First-principles data

formula, space group, case, theory, remark, result, experiment
Ag3LiBr4, "C2/m, monoclinic", "(010) surface, 10.2 Å film", PET-MAD-S 1.6 (machine-learned potential), -, surface energy 0.33 J/m², -
ordered Ge0.5Si0.5O2, "Cmmm, orthorhombic", "(010) surface, 6.1 Å film", PBEsol, -, mean distance to the nearest neighbour 1.787 Å; distance between the film's outermost nuclei 5.622 Å; shortest distance between two atoms 1.697 Å, -
ordered Mg0.8Cd0.2O, "Immm, orthorhombic", "(010) surface, 4.4 Å film", PBE+D3, doubtful: it includes the strain energy of another functional's geometry, surface energy 1.15 J/m², -
InZn5Mg6, "Imm2, orthorhombic", -, r2SCAN, -, density of states within about 0.4 eV of the Fermi level 0.299 states/eV per atom, -
ordered Zr0.25Ti0.75N, "C2/m, monoclinic", -, PBEsol, -, lattice constant a 10.08 Å; lattice constant b 3.041 Å; lattice constant c 5.289 Å; density 6.052 g/cm³; mean distance to the nearest neighbour 2.097 Å; β of the conventional cell 99.97 °, -
Ag3CuCo4, "P-6m2, hexagonal", -, EAM (force field), -, bulk modulus 141 GPa, -
tetrapalladium sulfide, "P-421c, tetragonal", "(100) surface, 5.2 Å film", PBE, -, density of states within about 0.2 eV of the Fermi level 1.103 states/eV per atom, -
ordered Ga0.5Al0.5P0.5As0.5, "R3m, rhombohedral", "neutral point defect V_As, 28-atom cell, from the pure elements", r2SCAN, -, defect formation energy 4.07 eV, -
delafossite YCuO2, "R-3m, rhombohedral", "(11-20) surface, 5.3 Å film", PBEsol, -, electron affinity 1.86 eV, -
cubic perovskite cesium cadmium trichloride, -, -, PBEsol, -, shear modulus (Hill average) 16.31 GPa; Young's modulus (Hill average) 42.49 GPa; elastic constant C11 65.09 GPa; elastic constant C12 21.34 GPa; elastic constant C44 13.38 GPa; Poisson's ratio (Hill average) 0.303, -
α-cristobalite silicon(IV) oxide, -, -, PBE+D3, -, calculated band gap 5.61 eV, SiO2 (phase not stated): band gap 9.0 eV (300 K)
ordered Al1.5In0.5GaTe2S2, "Pm, monoclinic", -, PBE, -, energy of formation -0.45 eV per atom, -
ordered W0.75Mo0.25Se1.25Te0.75, "P3m1, trigonal", "neutral point defect Te_W (site 2 of 3), 36-atom cell", LDA, -, calculated gap between filled and empty levels 0.000 eV, -
SnPbO2, "P4/nmm, tetragonal", "free-standing 2D crystal, 1 layer", revPBE+D3(BJ), doubtful, ionization potential 3.95 eV, -
diiron trioxide, "R-3c, rhombohedral", "(0001) surface, 4.4 Å film", PBEsol, doubtful, work function 4.04 eV, "Fe2O3 (α, R-3c): work function 4.5 eV (single crystal, (0001) face, ion-bombarded surface)"
ordered Hf0.75Ti0.25O2, "I-42m, tetragonal", "neutral point defect V_Hf (8-fold site), 24-atom cell", PBEsol, doubtful, calculated widest gap near the Fermi level 2.834 eV, -
titanium orthosilicate, "P21, monoclinic", "point defect N_O (site 3 of 4), 4.17% N", HSE03, -, calculated widest gap near the Fermi level 2.501 eV; calculated gap between filled and empty levels 2.079 eV; net spin moment of the cell 1 μB; largest spin moment on one atom 0.543 μB, -
6H-zinc monosulfide, -, "point defect Cl_S (site 2 of 3), 5.56% Cl", PBEsol, -, lattice constant a 3.810 Å; lattice constant c 18.71 Å; mean distance from the doped site to its 4 nearest neighbours 2.519 Å; change in volume per atom 2.103 %, -
ordered TiNiGe0.25Si0.75, "Pm, monoclinic", -, PBE, "doubtful: the average over energy may be far from the value at the Fermi level itself, and can even change the other way", density of states within about 0.4 eV of the Fermi level 0.530 states/eV per atom, -
Ge2Si, F222, "As substituting for Ge (next to 4 Si), under -1% of biaxial strain in the (110) plane ({100} on the underlying cubic axes), 12.5% As", PBEsol, -, lattice constant a 5.551 Å; lattice constant b 5.686 Å; lattice constant c 16.58 Å; mean distance from the doped site to its 4 nearest neighbours 2.440 Å; change in volume per atom 0.634 %, -
ordered In0.5Al0.5Se, "Cm, monoclinic", -, PBE+D3(BJ), -, energy of formation -0.53 eV per atom, -
W2Mo2Se7Te, Pm, "sheet, 1 layer", HSEsol, doubtful, ionization potential 5.71 eV, -
B1 tantalum(IV) carbide, -, "(001) surface, 4.4 Å film", LDA, -, calculated band gap 0.00 eV, -
PbGeSe2, "I41/amd, tetragonal", -, rev-vdW-DF2, -, energy of formation -0.37 eV per atom, -